Formula & Symmetry & Case & Method & Remark & Result \\
\hline
In7P4As3 & Cm & +1.2% biaxial strain in the (001) plane & DFT-PBEsol & - & volume 26.8 Å³ per atom \\
GeTiO4 & P63mc & - & DFT-PBEsol & doubtful & hole mass (harmonic mean over directions) 2.462 m_e \\
HfSnO4 & Cmmm, orthorhombic & +1.6% biaxial strain in the (100) plane & DFT-PBE & - & static dielectric constant 20.0 \\
CuIn & P4/mmm, tetragonal & started as Cmmm & DFT (r2SCAN) & doubtful & mean Fermi velocity 12.06 10⁵ m/s \\
1T-PdTe2 & - & +2% biaxial strain in the (0001) plane, other dimensions held & DFT-PBE & - & density of states within about 0.2 eV of the Fermi level 0.498 states/eV per atom; energy relative to the unstrained cell 8.179 meV/atom; mean in-plane stress, positive in tension 2.709 GPa \\
CSi7 & I-42m, tetragonal & - & DFT-PBEsol & doubtful: the gap is so narrow that the bands may be inverted & hole mass (harmonic mean over directions) 0.283 m_e \\
Co3MnSiO7 & P63 & - & PBE+U & - & formation energy -1.91 eV per atom \\
ordered TaW1.5Mo0.5N3 & P3m1, trigonal & +1% biaxial strain in the (11-20) plane & DFT-PBE & - & volume 12.4 Å³ per atom \\
RbN3 & P4/mmm & - & DFT (LDA) & - & mean electron effective mass 0.60 electron masses \\
GdOs4B4 & P42/n & - & PBE+U & - & lattice constant a 7.576 Å; lattice constant c 4.019 Å \\
CuZn2O3 & P3m1, trigonal & - & MACE-MPA-0 (machine-learned potential) & - & shear modulus (Hill average) 28.64 GPa; Young's modulus (Hill average) 79.74 GPa; elastic constant C11 182.1 GPa; elastic constant C12 106.6 GPa; elastic constant C13 85.63 GPa; elastic constant C33 188.7 GPa \\
Eu4La3Pt4Ni12 & I-42m, tetragonal & - & PBE+U & - & volume 17.9 Å³ per atom \\